{"formula": "HfTi₃N₂", "sg": "Amm2", "xc": "DFT-r2SCAN", "energy of formation [eV/atom]": -1.41}
{"formula": "LaCuSi", "sg": "I4₁md", "xc": "DFT-r2SCAN", "shear modulus [GPa]": 40, "Young's modulus [GPa]": 105}
{"formula": "La₂AlMoO₆", "sg": "P2₁/c", "xc": "r2SCAN+U", "volume [Å³/atom]": 12.2}
{"formula": "Ca3GeSe2S2", "sg": "Cm", "xc": "r2SCAN+rVV10", "volume [Å³/atom]": 24.1}
{"formula": "Ti₅TaC₆(131) slab", "sg": "C2/m", "xc": "DFT-r2SCAN", "remark": "on (131), N next to Ti, H to C", "energy of NH3's fragments side by side in r2SCAN [eV]": 0.11}
{"formula": "zinc pyrophosphate", "sg": "C2/c", "case": "nitrogen at the oxygen position (NO)", "xc": "r2SCAN, against HSE06's band edges", "defect's donor level, below the conduction-band bottom [eV]": 5.14, "defect's acceptor level, above the valence-band top [eV]": 1.88, "depth of N's deepest level [eV]": 1.88}
{"formula": "TiV2N3", "sg": "P-3m1", "xc": "DFT-r2SCAN", "density [g/cm³]": 5.79, "energy above competing phases [meV/atom]": 65, "cohesive energy [eV/atom]": 6.22, "states at Fermi level [per eV per atom]": 0.36}
{"formula": "ferric oxide", "sg": "C2/m", "case": "ion: H, by: interstitial, directions: 1", "xc": "a learned potential (on structures that it relaxed and DFT didn't)", "migration barrier for interstitial H along the easiest path, by a learned potential [eV]": 0.49}
{"formula": "Mg5Pt6Hg", "sg": "P4/mmm", "case": "(001) surface", "xc": "DFT-r2SCAN", "adsorption energy of whole H2S in r2SCAN [eV]": -0.27}
{"formula": "MgHf₆N₃S₆", "sg": "P3̄1m", "xc": "DFT-r2SCAN", "net moment [μB/atom]": 0.00}
{"formula": "LaCo₂Al₃(100) slab", "sg": "Cmcm", "xc": "RPBE", "adsorption energy of N by RPBE [eV]": -2.00}
{"formula": "Na₂Li₂Sr₂CaSi₂N₆", "sg": "P1", "xc": "DFT-r2SCAN", "net moment [μB/atom]": 0.00}
{"formula": "PbGeO₄", "sg": "I4₁/a", "xc": "DFT-r2SCAN", "energy of formation [eV/atom]": -1.33}
{"formula": "HfTi2C2", "sg": "P-3m1", "xc": "DFT-r2SCAN", "net moment [μB/atom]": 0.00}
{"formula": "Zr₁₁WC₁₂", "sg": "C2/m", "xc": "DFT-r2SCAN", "density [g/cm³]": 7.22, "energy above competing phases [meV/atom]": 13, "cohesive energy [eV/atom]": 7.67, "states at Fermi level [per eV per atom]": 0.20}
{"formula": "InGa3N4", "sg": "Pmn21", "xc": "the study of doping limits (r2SCAN, against HSE06's band edges)", "p-type doping limit above the valence-band top [eV]": 0.05, "n-type doping limit below the conduction-band bottom [eV]": -1.38, "higher doping limit [eV]": 0.05}
{"formula": "PbSb₃(N₃)₁₂", "sg": "P1", "xc": "r2SCAN+rVV10", "energy of formation [eV/atom]": 0.57}
{"formula": "2H-silicon carbide", "sg": "P6₃mc", "experimental value": "SiC (3C, F-43m): smallest direct gap 6.0 eV (298 K)", "xc": "DFT-HSE06", "computed least direct gap [eV]": 5.07}
{"formula": "Ti₁₂Mo₄N₁₅", "sg": "P4/mmm", "case": "neutral vacancy on the nitrogen sublattice (VN), nitrogen chemical potential at its upper limit", "xc": "DFT-r2SCAN", "defect formation energy [eV]": 1.05}
{"formula": "Sc2NbAlC2", "sg": "P63/mmc", "xc": "DFT-r2SCAN", "shear modulus [GPa]": 95, "Young's modulus [GPa]": 230}
{"formula": "Pd₇Al₁₃", "sg": "Cm", "xc": "DFT-r2SCAN", "density [g/cm³]": 5.65, "energy above competing phases [meV/atom]": 12, "cohesive energy [eV/atom]": 4.47, "states at Fermi level [per eV per atom]": 0.21}
{"formula": "Sc₂InB₃(0001) slab", "sg": "P3̄m1", "case": "slab: large", "xc": "BEEF-vdW, on RPBE's structures", "adsorption energy of O by BEEF-vdW [eV]": 0.29}
{"formula": "D019 MoRh₃", "xc": "DFT-r2SCAN", "energy of formation [eV/atom]": -0.26}
{"formula": "CuVF6", "sg": "P-1", "xc": "DFT-r2SCAN", "density [g/cm³]": 3.93, "energy above competing phases [meV/atom]": -27, "cohesive energy [eV/atom]": 4.36}